HSE06 on r2SCAN geometries gives Ga on Si's site at the 90° Shockley partial in Si in Fd-3m (Burgers vector 1/6⟨112⟩, line along ⟨110⟩, glide plane (111), core structure: glide set, with the double-period reconstruction, one defect per 15.4 Å of line) (remark: the same calculation in r2SCAN missed its lab check) an Eb to the dislocation (Eb > 0 attractive), EF − E_VBM = 0.09 eV of 0.41 eV and an Eb to the dislocation (Eb > 0 attractive), EF − E_VBM = 0.97 eV of 0.41 eV.